## TaTi$_{3}$W$_{4}$ (No. 35), (100) surface, thickness t = 7.9 Å
HSE06 results
work function: 3.81 eV